Calculated properties

Compound & Case & Functional & Remark & Result \\
\hline
Au(111) with 3.4 Br per nm² on its terrace & etch step *AuBr + *Br → AuBr2(g) (the Au is an adatom, and takes Br from the terrace), 1.16 nm² cell & rev-vdW-DF2//r²SCAN+rVV10 & not checked against measurements; its electronic state is in doubt; the open-shell product is less sure & ΔE_rxn (to separated products) 1.99 eV; desorption energy of the product molecule 2.50 eV \\
the reaction CH3NC(CH3)O* + O* → CH3C(O)NCH2* + OH* on Ru(10-15) & - & optB88-vdW//rev-vdW-DF2 & not checked against measurements & energy change of the surface reaction, each species adsorbed on its own 0.42 eV \\
bare W(110) & reaction MoCl5 → MoCl4* + Cl* at a full inhibitor layer of p-toluidine (bound by toluidine → C7H8N* + ½ H2; 2.0 per nm²), less one molecule per cell,, 1.48 nm² cell & rev-vdW-DF2//r²SCAN+rVV10 & not checked against measurements; other bonds change too & energy of the adsorbed products relative to the separated reactants -7.18 eV \\
reaction Al(acac)(CH3)* → Al(acac)* + CH3* on Rh(111) & acac: acetylacetonate & r²SCAN+rVV10//rev-vdW-DF2 & this method puts whole depositions too far uphill; the slab's lower magnetic state isn't used & energy change of the surface reaction, each species adsorbed on its own 0.49 eV \\